DFT results

amorphous gallium zinc oxide with an atomic Ga:Zn ratio of 1:2, O atom (bonded to 1 Ga and 2 Zn; 2.83 Å from the defect) at an O vacancy (charge 0; the missing O was bonded to 2 Ga and 1 Zn; nearest metals Zn at 1.5 Å, Ga at 1.9 Å, Ga at 2.4 Å, Ga at 2.9 Å and Zn at 3.2 Å) by HSE06 on r2SCAN geometries (remark: such values missed their lab check; a learned potential made the glass; includes a lasting rearrangement of the glass) => C_Q(¹⁷O) 5.07 MHz
amorphous oxide with a metal composition of In:Ga:Zn = 4:1:1, O atom (bonded to 1 In, 1 Ga and 2 Zn; 2.56 Å from the defect) at an O vacancy holding two H (charge 0; as two H on metals; the missing O was bonded to 3 In and 1 Zn; nearest metals In at 2.2 Å, Zn at 2.2 Å, In at 2.3 Å, In at 2.5 Å and Ga at 3.2 Å) by r2SCAN (remark: such values missed their lab check; a learned potential made the glass; the sign means little, as η is near 1) => C_Q(¹⁷O) 2.48 MHz, electric-field-gradient (EFG) asymmetry η 0.92